First-principles data

Task: estimate the optB88-vdW result for the (001) surface of ε-Ag3Sn [Pmmn] (15.8 Å film).
Answer: surface energy 0.83 J/m²

Q: What does PET-OMat-S (machine-learned potential) give for a (11-20)-oriented surface of Ta2AsP [P-6m2] (t_film = 10.0 Å)?
A: The surface energy is 2.04 J/m².

Q: What does SevenNet-0 (machine-learned potential) give for a (010)-oriented surface of δ-dinickel silicide (t_film = 5.6 Å)?
A: The surface energy is 1.73 J/m².

Q: What does DFT-LDA give for a (11-20)-oriented surface of AlYScN3 [P3m1] (t_film = 9.5 Å)?
A: The surface energy is 2.25 J/m².

Task: estimate the DFT (PBEsol) result for a (10-10)-oriented surface of wurtzite beryllium oxide [P6_3mc] (t_film = 4.7 Å).
Answer: surface energy 1.20 J/m²

Task: estimate the DFT (PBE) result for the (110) surface of AlSb [F-43m] (10.9 Å film) (remark: doubtful: it includes the strain energy of another functional's geometry).
Answer: surface energy 0.55 J/m²

Task: estimate the DFT (PBE) result for a (111)-oriented surface of fcc rhodium (t_film = 15.3 Å).
Answer: surface energy 2.04 J/m²

Q: What does DFT (PBEsol) give for a (11-20)-oriented surface of Sc2CSe [R-3m] (t_film = 7.0 Å) (remark: doubtful: it includes the strain energy of another functional's geometry)?
A: The surface energy is 1.56 J/m².

Task: estimate the MACE-MPA-0 (machine-learned potential) result for a (100)-oriented surface of SnCuNi2 [Ama2] (t_film = 8.5 Å).
Answer: surface energy 1.19 J/m²

Q: What does DFT (PBEsol) give for a (110)-oriented surface of ZnMgO2 [P4/mmm] (t_film = 12.6 Å)?
A: The surface energy is 1.08 J/m².

Task: estimate the DFT (PBEsol) result for a (111)-oriented surface of bcc molybdenum (t_film = 7.2 Å).
Answer: surface energy 3.43 J/m²
When Mo (Im-3m) is measured, the mean surface energy is 1.96 J/m² (solid at melting point).

Q: What does EAM (force field) give for a (001)-oriented surface of Cu (copper) [Fm-3m] (t_film = 7.1 Å)?
A: The surface energy is 1.29 J/m².
In the lab, Cu (Fm-3m) shows a mean surface energy of 1.72 J/m² (at melting point).

Q: What does MACE-MPA-0 (machine-learned potential) give for a (001)-oriented surface of rutile ruthenium dioxide (t_film = 7.7 Å)?
A: The surface energy is 1.71 J/m².

Q: What does PET-MAD-S 1.6 (machine-learned potential) give for a (11-20)-oriented surface of δ′-niobium nitride [P6_3/mmc] (t_film = 10.4 Å)?
A: The surface energy is 2.63 J/m².

Q: What does PBE+D3(BJ) give for a (001)-oriented surface of Al5Ag [P2/m] (t_film = 13.9 Å) (remark: doubtful: it includes the strain energy of another functional's geometry)?
A: The surface energy is 1.27 J/m².

Q: What does r2SCAN meta-GGA give for a (100)-oriented surface of D023 zirconium trialuminide (t_film = 6.0 Å) (remark: doubtful: it includes the strain energy of another functional's geometry)?
A: The surface energy is 1.84 J/m².

Q: What does DFT (PBE) give for a (100)-oriented surface of AlNiCu [I4mm] (t_film = 5.9 Å)?
A: The surface energy is 1.82 J/m².

Task: estimate the PET-OMAD-S (machine-learned potential) result for a (101)-oriented surface of CuAl2-type NiZr2 (t_film = 10.2 Å).
Answer: surface energy 1.81 J/m²

Q: What does DFT (PBE) give for a (010)-oriented surface of Ag2S (silver sulfide) [Cmcm] (t_film = 6.9 Å) (remark: doubtful: it includes the strain energy of another functional's geometry)?
A: The surface energy is 0.09 J/m².

Task: estimate the DFT-LDA result for a (100)-oriented surface of TiSiGe [Fdd2] (t_film = 4.9 Å).
Answer: surface energy 1.53 J/m²

Task: estimate the DFT (PBE) result for a (100)-oriented surface of monoclinic AlGaO3 (t_film = 11.8 Å).
Answer: surface energy 0.64 J/m²

Q: What does DFT (PBEsol) give for a (11-20)-oriented surface of Cd2SSe [R-3m] (t_film = 3.9 Å)?
A: The surface energy is 0.44 J/m².

Task: estimate the DFT (PBEsol) result for the (11-20) surface of Ca2NI [R-3m] (7.5 Å film).
Answer: surface energy 0.61 J/m²

Task: estimate the MACE-MPA-0 (machine-learned potential) result for a (100)-oriented surface of CuPd3 [I4/mmm] (t_film = 3.8 Å).
Answer: surface energy 1.46 J/m²

Q: What does DFT (PBEsol) give for a (001)-oriented surface of SnSi2O6 [C2/c] (t_film = 5.1 Å) (remark: doubtful: it includes the strain energy of another functional's geometry)?
A: The surface energy is 1.59 J/m².

Q: What does PET-OMat-S (machine-learned potential) give for a (10-10)-oriented surface of SnLiNa2 [P6_3/mmc] (t_film = 13.0 Å)?
A: The surface energy is 0.49 J/m².

Q: What does DFT (PBE) give for a (11-20)-oriented surface of wurtzite indium phosphide [P6_3mc] (t_film = 4.2 Å)?
A: The surface energy is 0.43 J/m².
In experiments on InP (F-43m), the surface energy is 0.86 J/m² ((110) face, fracture surface energy).

Q: What does DFT-LDA give for a (110)-oriented surface of Ru2TaSc [Fm-3m] (t_film = 11.1 Å) (remark: doubtful: it includes the strain energy of another functional's geometry)?
A: The surface energy is 2.72 J/m².

Q: What does PET-OMat-S (machine-learned potential) give for a (11-20)-oriented surface of AgBiS2 (silver bismuth sulfide) [R-3m] (t_film = 6.0 Å)?
A: The surface energy is 0.56 J/m².

Task: estimate the rev-vdW-DF2 result for a (100)-oriented surface of CsCNS [Pnma] (t_film = 11.9 Å) (remark: doubtful: it includes the strain energy of another functional's geometry).
Answer: surface energy 0.24 J/m²

Task: estimate the r2SCAN+D3(BJ)-ATM result for a (10-10)-oriented surface of LaYO3 (lanthanum yttrium oxide) [R32] (t_film = 5.2 Å) (remark: doubtful: it includes the strain energy of another functional's geometry).
Answer: surface energy 1.31 J/m²

Task: estimate the r2SCAN meta-GGA result for a (100)-oriented surface of Mo2Ti2CN3 [Imm2] (t_film = 5.7 Å) (remark: doubtful: it includes the strain energy of another functional's geometry).
Answer: surface energy 2.54 J/m²